DFT results

ZrTiSi₂ (Pmn2₁, #31) by PBE → volume 16.4 Å³ per atom
In₂Al₃P₅ (Imm2, #44) by PBEsol → lattice constant a 3.977 Å, lattice constant b 19.92 Å, lattice constant c 5.620 Å, density 3.471 g/cm³, mean distance to the nearest neighbour 2.395 Å, mean distance from P to its 4 nearest neighbours 2.439 Å
(100)-oriented MgGaN surface (P4/nmm, #129), 4.8 Å film by PBE (remark: doubtful) → work function 4.09 eV
Zr₂AlN (P6₃/mmc, #194), V_Al (q = 0), 32-atom cell, from the pure elements by optB88-vdW (remark: doubtful: it includes the strain energy of another functional's geometry) → formation energy 3.00 eV
(112̄0)-oriented InGaAsBi surface (R3m, #160), 6.6 Å film by PET-OMAD-S (machine-learned potential) → surface energy 0.43 J/m²
NiAs-type chromium(II) telluride, Br_Te, 8.33% Br by r2SCAN → density of states within about 0.4 eV of the Fermi level 0.402 states/eV per atom, spin polarisation near the Fermi level 98.35 %, net spin moment of the cell 49 μB, largest spin moment on one atom 3.924 μB
(001)-oriented Fe₂CoO₃ surface (I4/mmm, #139), 19.0 Å film by PBEsol (remark: doubtful) → net magnetic moment 1.83 μB per atom
FeRu₃ (Pm3̄m, #221) by PBEsol (remark: doubtful) → net magnetic moment 0.23 μB per atom